HSE06 gives sodium auride (space group #225) a volume of 27.5 Å³/atom. HSE06 gives HfAg3S4 (space group P-43m) an electronic DOS in a window of about ±0.2 eV centered on the Fermi energy of 0.605 states/eV per atom, a shear modulus (VRH average) of 9.82 GPa, an isotropic Young's modulus in the Voigt–Reuss–Hill (VRH) scheme of 25.73 GPa, a single-crystal elastic constant C11 of 48.43 GPa, a single-crystal elastic constant C12 of 9.58 GPa and a single-crystal elastic constant C44 of 5.99 GPa. r²SCAN+SOC predicts that Hf₃ZrGe₄Sb₄ (space group #107) (P = 4 GPa) has a volume of 20.1 Å³/atom. r2SCAN predicts that Zr₂InN MAX phase ([0001] axis strained uniaxially by +0.75%) has a minimum optical phonon frequency ω_min at the Γ point (imaginary modes negative) of 64.72 cm^-1. r2SCAN gives Sr6SeTe3S2 (space group C2) (on the lattice of Ca6SeTe3S2) a calculated lowest direct bandgap of 2.151 eV. PET-OMat-S (machine-learned potential) predicts that Pb7SnS8 (space group Fm-3m) has a longitudinal sound speed in the polycrystalline material of 3.489 km s⁻¹, a polycrystalline transverse sound velocity of 1.935 km s⁻¹ and a θD^el of 214.4 K. rigid-ion Morse (force field) predicts that SrCa₃Ge₂O₈ (space group #6) (remark: without LO-TO splitting) has a highest-frequency Γ mode without LO–TO splitting of 779 cm^-1. r2SCAN gives Ta3Ga2B2 (space group Immm) a crystallographic density Dx of 12.73 g/cm^3, a mean nearest-neighbour distance of 2.210 Å, a lattice parameter a of 3.468 Å, a b-axis length of 3.542 Å, a c lattice constant of 14.96 Å and an average distance between B and its 2 nearest neighbours of 1.923 Å. r2SCAN predicts that WPtRu (space group #129) (fixed WPtCu cell) has a mean nearest-neighbour distance of 2.614 Å and a mean bond length between the Ru site and its 12 nearest neighbours of 2.675 Å. GW (G0W0 from PBE) gives Na₂Ga₂O₂SSe (space group #6) (biaxial ε∥ = -2%, (001) plane) a calculated bandgap energy of 3.99 eV. r2SCAN predicts that Na₂CdSnTe₄ (space group #82) has an effective mass of electrons of 0.29 m0. SevenNet-l3i5 (machine-learned potential) predicts that TaMo₅ (space group #65) has a minimum optical phonon frequency ω_min at the Γ point (imaginary modes negative) of 106.1 cm^-1. HSE06 gives Lu3ScIn4 (space group I4/mmm) an E_form of -0.48 eV per atom. r2SCAN predicts that CrWMo2Pt8 (space group I4/mmm) has a calculated bandgap energy of 0.00 eV. SevenNet-l3i5 (machine-learned potential) gives KRbAuBr₃Cl (space group #6) a volume of 37.9 Å³/atom. HISS predicts that CuZn₃Te₄ (space group #215) has an electronic DOS in a window of about ±0.4 eV centered on the Fermi energy of 0.381 states/eV per atom.